Computed values

When monoclinic Ga2S3Te2 [C2/m] is calculated with HSE06+D3(BJ) (remark: doubtful: the cell and its end members may not have kept one structure), the energy of mixing from Ga2Te5 and Ga2S5 in the C2/m structure is -5.596 meV/atom.